DFT results

KLaTi2Se6 in P4/mmm by DFT-PBEsol → heat of formation -1.23 eV per atom
AlLa2LuO6 in P4/mmm by MACE-MPA-0 (machine-learned potential) → heat of formation -3.37 eV per atom
BiGe2Sb3Te8 in C222 by PBE+rVV10L (remark: doubtful: it includes the strain energy of another functional's geometry) → heat of formation -0.01 eV per atom
Pt3PdGeSi3 in Pm by DFT-PBE (remark: doubtful: it includes the strain energy of another functional's geometry) → heat of formation -0.55 eV per atom